Calculations on K2C6O4Br2·2H2O in P2_1/c with r2SCAN+rVV10 yield a stiffness coefficient c11 of 30.6 GPa, a stiffness coefficient c12 of 15.4 GPa, a stiffness coefficient c13 of 15.0 GPa, a stiffness coefficient c22 of 52.5 GPa, a stiffness coefficient c23 of 20.5 GPa and a stiffness coefficient c33 of 53.7 GPa.
Calculations on Mo5GeB2 in I4/mcm with DFT (r2SCAN) yield a stiffness coefficient c11 of 462 GPa, a stiffness coefficient c12 of 170 GPa, a stiffness coefficient c13 of 206 GPa, a stiffness coefficient c33 of 364 GPa, a stiffness coefficient c44 of 163 GPa and a stiffness coefficient c66 of 129 GPa.
Calculations on AlGe (aluminum germanide) in P-1 with DFT (r2SCAN) yield a stiffness coefficient c11 of 161 GPa, a stiffness coefficient c12 of 48.8 GPa, a stiffness coefficient c13 of 14.3 GPa, a stiffness coefficient c22 of 152 GPa, a stiffness coefficient c23 of 21.6 GPa and a stiffness coefficient c33 of 112 GPa.
With DFT (r2SCAN), we obtain for HfTiAs2 (hafnium titanium arsenide) in P-3m1 a stiffness coefficient c11 of 196 GPa, a stiffness coefficient c12 of 83.1 GPa, a stiffness coefficient c13 of 95.7 GPa, a stiffness coefficient c33 of 220 GPa, a stiffness coefficient c44 of 119 GPa and a stiffness coefficient c14 of -5.3 GPa.
Calculations on La2NiPdO6 (lanthanum nickel palladium oxide) in C2/m with r2SCAN+U (remark: elastically unstable) yield a stiffness coefficient c46 of -38.8 GPa.
Calculations on Ca4MgS5 (calcium magnesium sulfide) in Immm with DFT (r2SCAN) yield a stiffness coefficient c44 of 37.7 GPa, a stiffness coefficient c55 of 51.3 GPa and a stiffness coefficient c66 of 38.1 GPa.
With r2SCAN+U+rVV10, we obtain for Ni(BF4)2 in C2/c a stiffness coefficient c44 of 10.5 GPa, a stiffness coefficient c55 of 19.3 GPa, a stiffness coefficient c66 of 7.4 GPa, a stiffness coefficient c15 of -16.6 GPa, a stiffness coefficient c25 of -1.9 GPa and a stiffness coefficient c35 of -4.8 GPa.
With DFT (r2SCAN), we obtain for Sc4NSe2S in P2/m a stiffness coefficient c44 of 84.6 GPa, a stiffness coefficient c55 of 71.8 GPa, a stiffness coefficient c66 of 79.6 GPa, a stiffness coefficient c15 of -11.8 GPa, a stiffness coefficient c25 of 17.5 GPa and a stiffness coefficient c35 of -0.5 GPa.
Calculations on La2NiBi intermetallic in Pnma with r2SCAN+rVV10 yield a stiffness coefficient c44 of 34.0 GPa, a stiffness coefficient c55 of 27.7 GPa and a stiffness coefficient c66 of 34.5 GPa.
With DFT (r2SCAN), we obtain for La3IrPt2Ga3 intermetallic in P-62m a stiffness coefficient c11 of 122 GPa, a stiffness coefficient c12 of 65.8 GPa, a stiffness coefficient c13 of 86.1 GPa, a stiffness coefficient c33 of 181 GPa and a stiffness coefficient c44 of 43.7 GPa.
Calculations on brownmillerite Sr2Fe2O5 in Pbcm with r2SCAN+U yield a stiffness coefficient c44 of 67.4 GPa, a stiffness coefficient c55 of 62.6 GPa and a stiffness coefficient c66 of 52.1 GPa.
With r2SCAN+rVV10, we obtain for C10H10BrO5P in P-1 a stiffness coefficient c44 of 6.9 GPa, a stiffness coefficient c55 of 19.2 GPa, a stiffness coefficient c66 of 7.0 GPa, a stiffness coefficient c14 of 6.1 GPa, a stiffness coefficient c15 of -17.1 GPa and a stiffness coefficient c16 of -0.5 GPa.